HSE06 run on GaIn4P4As(010) surface (No. 44), 4.1 Å slab finished: calculated band gap = 2.06 eV
PBEsol run on Ge7Mn2Y3 (P2/m, No. 10), neutral Y-on-Mn antisite, 24-atom simulation cell finished: mean radial displacement of the defect's first coordination shell (positive outward) = 0.246 Å, maximum change in position of a host atom = 2.024 Å
vdW-DF-C09 run on GaIn2P2Sb(010) surface (No. 44), 6.3 Å slab (remark: doubtful: it includes the strain energy of another functional's geometry) finished: E_surf = 0.85 J/m2
r2SCAN run on Sr2MnTeO6 (I4/m), (100) surface, 8.4 Å film (remark: not the ground state) finished: largest on-site spin moment = 3.319 μB
r2SCAN run on InCu2Ba (No. 166), neutral O_i defect, 32-atom supercell finished: density of states N(E) averaged over approximately EF ± 0.4 eV = 0.466 states/eV per atom
vdW-DF3-opt2 run on Ga2VZr6(10-10) surface (No. 189), 19.6 Å slab finished: density of states N(E) averaged over approximately EF ± 0.2 eV = 1.085 states/eV per atom
r2SCAN+D3(BJ) run on CaGeO3 perovskite (Pnma), Ga substituting for Ge, 1 in 8 finished: calculated largest eigenvalue gap in the neighborhood of the Fermi level = 3.228 eV, calculated E_LUMO − E_HOMO = 0.000 eV
HSE06 run on Ni3AsS, (010) film, about 13 Å thick (on the ordered crystal's own axes), with O for the outermost S finished: density of states N(E) averaged over approximately EF ± 0.2 eV = 0.429 states/eV per atom
r2SCAN run on chromium gallium carbide MAX phase, Cu_Ga defect, site fraction 1/8 finished: density of states N(E) averaged over approximately EF ± 0.4 eV = 0.765 states/eV per atom
HSE06 run on GaAlBi2 (I-42d), (110) surface, 6.7 Å film finished: calculated band gap = 0.31 eV
LDA run on WYN3(100) surface (No. 40), 5.6 Å slab (remark: doubtful: it includes the strain energy of another functional's geometry) finished: E_surf = 1.79 J/m2
N12 run on Fe2LaBa3O9 (No. 164) finished: density of states N(E) averaged over approximately EF ± 0.4 eV = 0.288 states/eV per atom, spin polarization ratio near the Fermi energy = -91.99 %, largest on-site spin moment = 1.894 μB
rMS-RPBEl run on Pd2Ti (No. 139), Ga_Pd defect, site fraction 1/18 (remark: doubtful: it includes the strain energy of another functional's geometry) finished: substitution energy E_sub = -0.85 eV
HSE06 run on AlFeMnMoV (No. 160), neutral Va_Mn defect, pure-element reservoirs, 35-atom supercell (remark: doubtful: it includes the strain energy of another functional's geometry) finished: E_form = 0.75 eV
PET-OMat-S (machine-learned potential) run on Sn2PbSSe2(110) surface (No. 139), 5.9 Å slab finished: E_surf = 0.06 J/m2
PBEsol run on Ni4ZnO8 (R-3m), Ir substituting for Ni (site 1 of 2), 1 in 8 (remark: not the ground state; doubtful: the cells may differ in a second way, such as a distortion that only some of them made, so their differences needn't come from the stated change) finished: density of states N(E) averaged over approximately EF ± 0.4 eV = 0.473 states/eV per atom, spin polarization ratio near the Fermi energy = 16.98 %
HSE06 run on ZnSe (R3m), Al substituting for Zn (site 1 of 3), 1 in 12 finished: calculated largest eigenvalue gap in the neighborhood of the Fermi level = 2.303 eV, calculated E_LUMO − E_HOMO = 0.000 eV [expt.: undoped ZnSe (phase not stated): band gap = 2.81 eV (single crystal, 80 K, direct, optical absorption)]
HSEsol run on HfV2O7 (Pa-3), Ge substituting for V, 1 in 8 finished: calculated largest eigenvalue gap in the neighborhood of the Fermi level = 3.172 eV, calculated E_LUMO − E_HOMO = 0.989 eV, total magnetic moment per cell = 1 μB, largest on-site spin moment = 0.335 μB
LDA run on In2SeS4 (C2/m) finished: directionally averaged hole effective mass (harmonic mean) = 1.113 m0
SevenNet-l3i5 (machine-learned potential) run on strontium orthostannate (No. 64) finished: volume per atom = 15.4 Å³ per atom
N12 run on CaGe2O5 (Pbam) (remark: doubtful: it includes the strain energy of another functional's geometry) finished: formation energy from the elements = -2.14 eV per atom
SevenNet-0 (machine-learned potential) run on InNbHfC (No. 164) finished: wavenumber of the lowest-lying optical phonon at the Brillouin zone centre (negative if imaginary) = 35.34 1/cm
PET-MAD-S 1.6+D3(BJ) (machine-learned potential) run on In8SeS7 (Pm), P substituting for S (site 1 of 7), 1 in 14 finished: substitution energy E_sub = 1.76 eV
r2SCAN run on AlRh2Ti (No. 139), neutral v_Ti defect, 32-atom supercell finished: density of states N(E) averaged over approximately EF ± 0.4 eV = 0.384 states/eV per atom